Calculated properties

NdSe₂ (space group P2₁/c, monoclinic); r²SCAN; V/N: 25.1 A^3/atom